DFT results

Task: estimate the rigid-ion Morse (force field) result for MgZnO2 in #156 (biaxially strained by +1.6% in the (0001) plane).
Answer: V/N 11.9 Å³/atom

Task: estimate the GGA-PBE result for Mn3Cu2O5 in R-3m.
Answer: V/N 10.4 Å³/atom

Q: What does GFN1-xTB (tight binding) give for TaNb3S8 in P2/m (remark: doubtful: this method may have relaxed the cell to another structure than the given one)?
A: The V/N is 16.4 Å³/atom.

Task: estimate the PET-MAD-S 1.6 (machine-learned potential) result for Ru2PS2Br in #4 (biaxially strained by +1.5% in the (001) plane).
Answer: V/N 16.8 Å³/atom

Q: What does MACE-MPA-0 (machine-learned potential) give for Sr2HfZrO6 in #14?
A: The V/N is 14.1 Å³/atom.

Q: What does GGA-PBEsol give for RuIr in P4/mmm?
A: The V/N is 13.7 Å³/atom.

Task: estimate the GGA-PBE result for Al2AsP in P3m1 (+3% biaxial strain in the (10-10) plane).
Answer: V/N 23.1 Å³/atom

Q: What does PET-MAD-S 1.6 (machine-learned potential) give for Pb2SSe in R-3m (+1% biaxial strain in the (0001) plane)?
A: The V/N is 28.4 Å³/atom.

Task: estimate the SevenNet-0+D3(BJ) (machine-learned potential) result for LuScSi2O7 in #5.
Answer: V/N 12.0 Å³/atom

Task: estimate the MACE-MPA-0 (machine-learned potential) result for Rh3Si2 in #164 (biaxially strained by +1% in the (0001) plane).
Answer: V/N 14.2 Å³/atom

Task: estimate the SevenNet-0 (machine-learned potential) result for GaAlN2 in #156 (P3m1 configuration, 12% heteroatomic pairs).
Answer: V/N 11.2 Å³/atom

Q: What does PET-OMAD-S (machine-learned potential) give for MgSiSb2 in #160?
A: The V/N is 30.2 Å³/atom.